According to GGA-PBE, a (110) slab of CoNiSi2 (Pmm2) (t_film = 8.7 Å) has a surface energy of 1.2 J/m2.
According to optB88-vdW, a 2D form of In3Se2S (Cm) (1L) (remark: doubtful) has an ionization energy of 6.2 eV.
According to DFT-LDA, a sheet of CdCl2 has an electron affinity of 4.1 eV.
According to GGA-PBEsol, a tin-for-arsenic substitution in ordered AlP0.75As0.25 (I-42m) (-0.5% (001) epitaxial strain, dopant fraction 1/4) has a lattice constant a of 5.495 Å, a lattice constant c of 11.27 Å, a mean distance from the doped site to its 4 nearest neighbours of 2.608 Å and a change in volume per atom of 1.580 %.
At the r²SCAN level, PbCaTi2O6 (I-42m) shows a volume of 12 Å³/atom.
At the r²SCAN level, a neutral silicon-on-tin antisite defect in ordered Ge0.5SiSn0.5C (P3m1) (24-atom supercell) shows a density of states within about 0.4 eV of the Fermi level of 0.104 states/eV per atom.
At the PET-OMAD-S (machine-learned potential) level, a neutral carbon vacancy in Ti2CGe MAX phase (P63/mmc) (32-atom cell, chemical potentials of the pure elements) shows a defect formation energy of 3.1 eV.
According to RPBE, ordered GaAl0.5In0.5O3 (R3) (remark: doubtful) has a hole mass (harmonic mean over directions) of 1.527 m_e.